W_Al in Al3Ti(110) (Al termination, depth 4.0 Å) by rev-vdW-DF2 (remark: this method missed its lab check on pure metals) → E_f(W_Al) with respect to solid W and Al 1.11 eV
one sulfur atom incorporated on the molybdenum sublattice of tetragonal MoSi2 at 1.1 Å below the silicon-terminated (112) face, optimized geometry has S off its nominal site by RPBE on rescaled rev-vdW-DF2 geometries (remark: the same calculation in rev-vdW-DF2 missed its lab check on pure metals; metastable, as the impurity lies lower away from the site) → S_Mo defect formation energy with chemical potentials from gas-phase H2S minus H2 for S and the elemental solid for Mo 2.51 eV, energy of the impurity at this site relative to the same kind of site 5.0 Å deep (negative means more stable here) -2.62 eV
Ag_Pt in PtSi(011) (Si-terminated, site depth 4.0 Å), b < a < c setting by r²SCAN+rVV10 on rescaled rev-vdW-DF2 geometries (remark: the same calculation in rev-vdW-DF2 missed its lab check on pure metals) → E_f(Ag_Pt) with respect to solid Ag and Pt 2.34 eV
one titanium atom incorporated on the nickel sublattice of NiSi at 5.0 Å below the Ni/Si-terminated (010) face, b < a < c setting by r²SCAN+rVV10 on rescaled rev-vdW-DF2 geometries (remark: the same calculation in rev-vdW-DF2 missed its lab check on pure metals) → incorporation energy of Ti in place of Ni with respect to crystalline Ti and ferromagnetic crystalline Ni 1.51 eV
substitutional Sn at the Co site 4.1 Å below the Al/Co-terminated CoAl(110) surface by RPBE on rescaled rev-vdW-DF2 geometries (remark: the same calculation in rev-vdW-DF2 missed its lab check on pure metals) → substitution energy (Sn taken from solid α-Sn, Co returned to ferromagnetic solid Co) 3.90 eV
Ni-substituted C54-TiSi2(111) (Si-terminated, one Si → Ni, site depth 4.4 Å), axis convention a < b < c by rev-vdW-DF2 (remark: this method missed its lab check on pure metals; the clean surface is partly reconstructed) → Ni-for-Si replacement energy (reference states: ferromagnetic solid for Ni, elemental solid for Si) 0.68 eV
Ga in place of one Ru atom in the top plane of the Ru(10-10) surface by r²SCAN+rVV10 on rescaled rev-vdW-DF2 geometries (remark: the same calculation in rev-vdW-DF2 missed its lab check on pure metals) → E_form(Ga_Ru) with respect to GaH3(g) − 3/2 H2(g) and solid Ru -3.37 eV, energy of the impurity at this site relative to the same kind of site 4.6 Å deep (negative means more stable here) -1.73 eV
single Sb dopant replacing a host atom 2.2 Å under the Ir(111) surface by rev-vdW-DF2 (remark: this method missed its lab check on pure metals) → E_form(Sb_Ir) with respect to SbH3(g) − 3/2 H2(g) and solid Ir -0.34 eV, energy of the impurity at this site relative to the same kind of site 4.4 Å deep (negative means more stable here) -0.23 eV
In_Nb in NbSi2(10-12) (Si-terminated, site depth 1.2 Å), optimized geometry has In off its nominal site by r²SCAN+rVV10 on rescaled rev-vdW-DF2 geometries (remark: the same calculation in rev-vdW-DF2 missed its lab check on pure metals) → E_form(In_Nb) with respect to InH3(g) − 3/2 H2(g) and solid Nb -0.42 eV, energy of the impurity at this site relative to the same kind of site 4.1 Å deep (negative means more stable here) -2.79 eV
Hf in place of one W atom 4.4 Å below the W(110) surface by rev-vdW-DF2 (remark: this method missed its lab check on pure metals) → E_f(Hf_W) with respect to solid Hf and W -0.33 eV
Ta-doped stepped Mo(321) (one dopant atom on the Mo site 4.0 Å below the surface) by r²SCAN+rVV10 on rescaled rev-vdW-DF2 geometries (remark: the same calculation in rev-vdW-DF2 missed its lab check on pure metals) → E_f(Ta_Mo) with respect to solid Ta and Mo -0.54 eV
Ag in place of one Rh atom 2.2 Å below the stepped Rh(211) surface by rev-vdW-DF2 (remark: this method missed its lab check on pure metals) → E_f(Ag_Rh) with respect to solid Ag and Rh 0.96 eV, energy of the impurity at this site relative to the same kind of site 4.5 Å deep (negative means more stable here) -0.19 eV
Hf_Al in CuAl2(001) (θ phase, Al termination, depth 2.3 Å) by RPBE on rescaled rev-vdW-DF2 geometries (remark: the same calculation in rev-vdW-DF2 missed its lab check on pure metals) → E_f(Hf_Al) with respect to solid Hf and Al -0.15 eV, energy of the impurity at this site relative to the same kind of site 4.7 Å deep (negative means more stable here) 0.16 eV
single Ga-for-Cu substitution in the uppermost atomic plane of Cu(100) by r²SCAN+rVV10 on rescaled rev-vdW-DF2 geometries (remark: the same calculation in rev-vdW-DF2 missed its lab check on pure metals) → E_form(Ga_Cu) with respect to GaH3(g) − 3/2 H2(g) and solid Cu -2.37 eV, energy of the impurity at this site relative to the same kind of site 5.4 Å deep (negative means more stable here) -0.39 eV
Cl_Si in CoSi2(111) (Si termination, depth 6.1 Å) by BEEF-vdW on rescaled rev-vdW-DF2 geometries (remark: the same calculation in rev-vdW-DF2 missed its lab check on pure metals; the thin clean slab is slightly more stable with its upper planes slid) → substitutional formation energy E_f (μ_Cl from gaseous HCl minus 1/2 H2, μ_Si from bulk solid Si) 3.33 eV
single Ni dopant replacing a host atom 3.9 Å under the Pd(100) surface by rev-vdW-DF2 (remark: this method missed its lab check on pure metals; magnetic, but relaxed without spin) → Ni-for-Pd replacement energy (reference states: ferromagnetic solid for Ni, elemental solid for Pd) 0.15 eV
substitutional Al at the Si site 2.1 Å below the Ru/Si-terminated CsCl-type RuSi(110) surface by r²SCAN+rVV10 on rescaled rev-vdW-DF2 geometries (remark: the same calculation in rev-vdW-DF2 missed its lab check on pure metals) → E_f(Al_Si) with respect to solid Al and Si -0.46 eV, energy of the impurity at this site relative to the same kind of site 4.2 Å deep (negative means more stable here) 0.13 eV
As in place of one Ru atom 2.1 Å below the Al/Ru-terminated RuAl(110) surface by RPBE on rescaled rev-vdW-DF2 geometries (remark: the same calculation in rev-vdW-DF2 missed its lab check on pure metals) → E_form(As_Ru) with respect to AsH3(g) − 3/2 H2(g) and solid Ru 0.48 eV, energy of the impurity at this site relative to the same kind of site 4.2 Å deep (negative means more stable here) -0.47 eV
substitutional W on the Cu site in amorphous Cu50Ta50, averaged over sites by RPBE on r²SCAN geometries (remark: not checked against measurements; a learned potential made the glass; only 2 sites gave a value) → substitution energy relative to bulk W and bulk Cu 0.59 eV
Cl_Ni in NiSi2(111) (Si-terminated, site depth 3.8 Å), optimized geometry has Cl off its nominal site by rev-vdW-DF2 (remark: this method missed its lab check on pure metals) → substitution energy with Cl referenced to HCl(g) − ½ H2(g) and Ni to ferromagnetic bulk Ni 5.10 eV
substitutional Al on the Ru site in amorphous Ru50Ti50, averaged over sites by RPBE on r²SCAN geometries (remark: not checked against measurements; a learned potential made the glass) → substitution energy relative to bulk Al and bulk Ru -0.43 eV
Al in place of one Nb atom 4.6 Å below the Nb(110) surface by BEEF-vdW on rescaled rev-vdW-DF2 geometries (remark: the same calculation in rev-vdW-DF2 missed its lab check on pure metals) → E_f(Al_Nb) with respect to solid Al and Nb -0.70 eV
C in place of one Si atom in the top plane of the Si-terminated ZrSi2(021) surface, axes c < a < b by RPBE on rescaled rev-vdW-DF2 geometries (remark: the same calculation in rev-vdW-DF2 missed its lab check on pure metals) → substitutional incorporation energy (C supplied by gaseous CH4 minus 2 H2, displaced Si going to crystalline Si) 2.54 eV, energy of the impurity at this site relative to the same kind of site 5.6 Å deep (negative means more stable here) -0.79 eV
O_Ta in Al3Ta(110) (Al-terminated, site depth 1.3 Å), optimized geometry has O off its nominal site by r²SCAN+rVV10 on rescaled rev-vdW-DF2 geometries (remark: the same calculation in rev-vdW-DF2 missed its lab check on pure metals; metastable, as the impurity lies lower away from the site) → O_Ta defect formation energy with chemical potentials from gas-phase H2O minus H2 for O and the elemental solid for Ta 0.80 eV, energy of the impurity at this site relative to the same kind of site 4.0 Å deep (negative means more stable here) -0.17 eV
In in place of one Al atom 4.9 Å below the Al/Sc-terminated Al3Sc(111) surface by BEEF-vdW on rescaled rev-vdW-DF2 geometries (remark: the same calculation in rev-vdW-DF2 missed its lab check on pure metals) → E_form(In_Al) with respect to InH3(g) − 3/2 H2(g) and solid Al -1.43 eV
single In impurity on a subsurface Co site 4.0 Å deep in ferromagnetic Co(0001) by r²SCAN+rVV10 on rescaled rev-vdW-DF2 geometries (remark: the same calculation in rev-vdW-DF2 missed its lab check on pure metals) → E_f(In_Co) vs. InH3(g) − 3/2 H2(g) and FM solid Co -0.76 eV
Ni2Si(100) (δ phase, Ni termination) with As on one top-plane Ni site, b < a < c setting by r²SCAN+rVV10 on rescaled rev-vdW-DF2 geometries (remark: the same calculation in rev-vdW-DF2 missed its lab check on pure metals; the clean slab may be magnetic; metastable, as the impurity lies lower away from the site) → E_f(As_Ni) vs. AsH3(g) − 3/2 H2(g) and FM solid Ni -1.01 eV
Cl_Si in WSi2(112) (tetragonal phase, Si termination, depth 0.5 Å), optimized geometry has Cl off its nominal site by BEEF-vdW on rescaled rev-vdW-DF2 geometries (remark: the same calculation in rev-vdW-DF2 missed its lab check on pure metals; a whole plane shifted sideways, so it may depend on the slab's size; metastable, as the impurity lies lower away from the site) → substitutional formation energy E_f (μ_Cl from gaseous HCl minus 1/2 H2, μ_Si from bulk solid Si) -0.25 eV, energy of the impurity at this site relative to the same kind of site 4.4 Å deep (negative means more stable here) -4.53 eV
O in place of one Ta atom 3.3 Å below the Si-terminated TaSi2(10-12) surface, O relaxes off the site by RPBE on rescaled rev-vdW-DF2 geometries (remark: the same calculation in rev-vdW-DF2 missed its lab check on pure metals) → O_Ta defect formation energy with chemical potentials from gas-phase H2O minus H2 for O and the elemental solid for Ta 3.84 eV, energy of the impurity at this site relative to the same kind of site 4.2 Å deep (negative means more stable here) -0.48 eV
one chlorine atom incorporated on the cobalt sublattice of CoSi at 3.0 Å below the Co/Si-terminated (100) face, optimized geometry has Cl off its nominal site by RPBE on rescaled rev-vdW-DF2 geometries (remark: the same calculation in rev-vdW-DF2 missed its lab check on pure metals; the clean slab may be magnetic) → substitution energy with Cl referenced to HCl(g) − ½ H2(g) and Co to ferromagnetic bulk Co 5.79 eV
Mo in place of one Ni atom 4.2 Å below the Al/Ni-terminated NiAl(110) surface by r²SCAN+rVV10 on rescaled rev-vdW-DF2 geometries (remark: the same calculation in rev-vdW-DF2 missed its lab check on pure metals) → incorporation energy of Mo in place of Ni with respect to crystalline Mo and ferromagnetic crystalline Ni 1.84 eV